Relaxed structures from a DFT study of these cases:
- solid Os(C10H22N2)O2 (C10H22N2 has SMILES CC(C)(C)[N-]CC[N-]C(C)(C)C); molecular crystal
- gaseous Os(C10H22N2)O2 (C10H22N2 has SMILES CC(C)(C)[N-]CC[N-]C(C)(C)C)

They can include metastable forms, forms that only their symmetry keeps from distorting, and reference structures, such as a clean host or a free molecule. Many lattices were held, and may come from another functional.

The crystal (Os(C10H22N2)O2), relaxed in rev-vdW-DF2 with the lattice free:
{"group": "Pbcn", "cell": {"a": 6.107, "b": 12.469, "c": 16.446}, "sites": [["C", "8d", 0.0156, 0.3436, 0.1299], ["C", "8d", 0.0471, 0.2202, 0.7075], ["C", "8d", 0.1447, 0.1431, 0.5422], ["C", "8d", 0.1861, 0.4783, 0.6032], ["C", "8d", 0.2341, 0.4025, 0.1166], ["H", "8d", 0.018, 0.1055, 0.9637], ["H", "8d", 0.0359, 0.2565, 0.1378], ["H", "8d", 0.0698, 0.3762, 0.3166], ["H", "8d", 0.0795, 0.244, 0.837], ["H", "8d", 0.0847, 0.4694, 0.5483], ["H", "8d", 0.0907, 0.356, 0.4235], ["H", "8d", 0.0923, 0.4447, 0.6543], ["H", "8d", 0.1228, 0.2306, 0.5465], ["H", "8d", 0.1623, 0.0679, 0.094], ["H", "8d", 0.1827, 0.278, 0.7032], ["H", "8d", 0.2375, 0.1263, 0.4861], ["N", "8d", 0.1247, 0.1107, 0.6901], ["O", "8d", 0.1936, 0.0746, 0.308], ["Os", "4c", 0, 0.0042, 0.25]]}

A free molecule (10 C, 22 H, 2 N, 2 O and 1 Os atoms), relaxed in rev-vdW-DF2:
37
pbc="F F F"
H 3.287 -1.349 2.81
H 3.269 -0.216 1.434
H 2.158 0.028 2.815
H 0.014 -3.009 2.161
H 1.415 -2.916 3.245
H 0.239 -1.573 3.199
H 3.048 -3.229 1.248
H 2.889 -2.169 -0.178
H 1.639 -3.396 0.182
H -1.409 3.929 -1.761
H -0.909 3.457 -0.117
H 0.199 3.208 -1.499
H -1.836 0.508 -3.178
H -1.902 2.248 -3.517
H -0.324 1.457 -3.247
H -3.007 2.006 0.112
H -3.467 0.885 -1.202
H -3.479 2.637 -1.489
H 0.323 -1.863 -1.164
H -0.617 -2.448 0.237
H -2.128 -0.615 0.156
H -1.789 -0.856 -1.58
O 0.326 1.931 1.886
O 2.195 1.531 -0.479
N 0.692 -0.816 0.644
N -0.735 0.757 -0.668
C 2.637 -0.728 2.175
C 0.761 -2.324 2.587
C 2.331 -2.668 0.63
C -0.853 3.177 -1.179
C -1.378 1.477 -2.932
C -2.945 1.825 -0.972
C -0.218 -1.544 -0.252
C -1.333 -0.586 -0.614
C 1.6 -1.63 1.499
C -1.476 1.8 -1.43
Os 0.783 1.076 0.437
